| Crystal | Case | Theory | Result |
|---|---|---|---|
| surface step CH3OH* + F* → CH3O* + HF* on the (110) face of molybdenum | - | rev-vdW-DF2 | length of the breaking O-H bond in the transition state 1.91 Å; H-F separation at the saddle point for the nascent bond 0.96 Å; ν_imag of the transition state (magnitude, slab frozen) 284 1/cm; net Bader charge of the adsorbate at the transition state -0.71 e; ZPVE correction to the forward barrier height -0.07 eV |
| H–O bond cleavage in adsorbed OH on Rh(211), leaving H* and O* | - | rev-vdW-DF2 | length of the breaking O-H bond in the transition state 1.46 Å; ν_imag of the transition state (magnitude, slab frozen) 1245 1/cm; net Bader charge of the adsorbate at the transition state -0.62 e; ZPVE correction to the forward barrier height -0.22 eV |
| elementary step acac* + H2O* -> Hacac* + OH* on the Ir(111) surface | Hacac: acetylacetone (enol), acac: acetylacetonate | rev-vdW-DF2 | length of the breaking O-H bond in the transition state 1.35 Å; O-H separation at the saddle point for the nascent bond 1.13 Å; ν_imag of the transition state (magnitude, slab frozen) 375 1/cm; net Bader charge of the adsorbate at the transition state -0.70 e; ZPVE correction to the forward barrier height -0.06 eV |